rVV10 run on AlPS4 [C2/m], sheet, 2 layers finished: ionization energy = 6.27 eV
LDA run on dilanthanum triselenide [P2₁/m], neutral Se vacancy (6-fold site), 30-atom host supercell (remark: doubtful: a label or description may not fit the structure that was computed) finished: calculated largest energy gap near the Fermi level = 0.643 eV [observed: undoped La2Se3 (I-43d): band gap = 2.3 eV]